Calculations on substitutional iridium on the aluminum site in 2H-AlN (charge 0, spin 1, about C3v symmetry, nucleus: Al with 4 N at 1.88 to 1.91 Å, 3.21 Å from the atom with the most spin, mean of 3 alike) with DD-PBE0 on HSE06 geometries (remark: the isotropic part lacks core polarization) yield a ²⁷Al isotropic hyperfine coupling constant of 5.77 MHz and an axial part b of the aluminum-27 hyperfine interaction (A∥ = A_iso + 2b) of 0.57 MHz.

Calculations on substitutional sodium on the aluminum site in alpha-Al2O3 (No. 167) (charge -1, spin 1/2, about C1 symmetry, nucleus: Al with 6 O at 1.81 to 2.04 Å, 1.88 Å from the atom with the most spin) with HSE06 (remark: the isotropic part lacks core polarization) yield a ²⁷Al isotropic hyperfine coupling constant of -25.9 MHz and an axial part b of the aluminum-27 hyperfine interaction (A∥ = A_iso + 2b) of 0.89 MHz.

With PBEsol on HSE06 geometries, we obtain for Al on Si's site next to F on C's site in 4H-SiC (P63mc) (4H polytype, charge +1, spin 1/2, on the hexagonal site of Si and the quasi-cubic site of C, about Cs symmetry, nucleus: Al with 3 C at 1.93 to 1.95 Å and 1 F at 1.95 Å, part of the defect, 3.43 Å from the atom with the most spin) (remark: this charge is never the stable one; the isotropic part lacks core polarization) a ²⁷Al isotropic hyperfine coupling constant of 10.3 MHz and an axial part b of the aluminum-27 hyperfine interaction (A∥ = A_iso + 2b) of 3.52 MHz.

Calculations on a pair made of substitutional aluminum on the yttrium site and substitutional silicon on the yttrium site in C-type Y2O3 (charge 0, spin 1/2, on the Y site with 6 O at a mean 2.28 Å and the Y site with 6 O at a mean 2.28 Å, about C1 symmetry, nucleus: Al with 5 O at 1.84 to 2.08 Å, part of the defect, 5.55 Å from the atom with the most spin) with r2SCAN on HSE06 geometries (remark: this charge is never the stable one; the isotropic part lacks core polarization) yield a ²⁷Al isotropic hyperfine coupling constant of 3.12 MHz and an axial part b of the aluminum-27 hyperfine interaction (A∥ = A_iso + 2b) of 0.06 MHz.

Calculations on a pair made of substitutional aluminum on the hafnium site and the hydrogen interstitial in ferroelectric orthorhombic HfO2 (charge -1, spin 1/2, about C1 symmetry, nucleus: Al with 6 O at 1.87 to 2.04 Å, part of the defect, 3.9 Å from the atom with the most spin) with DD-PBE0 on HSE06 geometries (remark: this charge is never the stable one; the electron may be partly the host's own; the isotropic part lacks core polarization) yield a ²⁷Al isotropic hyperfine coupling constant of 1.20 MHz and an axial part b of the aluminum-27 hyperfine interaction (A∥ = A_iso + 2b) of 0.34 MHz.

With r2SCAN on HSE06 geometries, we obtain for a pair made of substitutional aluminum on the lanthanum site and substitutional germanium on the lanthanum site in hexagonal La2O3 (charge 0, spin 1/2, about C1 symmetry, nucleus: Al with 4 O at 1.77 to 1.86 Å, part of the defect, 3.21 Å from the atom with the most spin) (remark: this charge is never the stable one; the isotropic part lacks core polarization) a ²⁷Al isotropic hyperfine coupling constant of 8.62 MHz and an axial part b of the aluminum-27 hyperfine interaction (A∥ = A_iso + 2b) of 1.51 MHz.

With HSE06, we obtain for a pair made of substitutional aluminum on the magnesium site and substitutional titanium on the magnesium site in periclase (MgO) (charge 0, spin 3/2, about C2v symmetry, nucleus: Al with 6 O at 1.91 to 1.99 Å, part of the defect, 3.0 Å from the atom with the most spin) (remark: the isotropic part lacks core polarization) a ²⁷Al isotropic hyperfine coupling constant of 22.3 MHz and an axial part b of the aluminum-27 hyperfine interaction (A∥ = A_iso + 2b) of 0.56 MHz.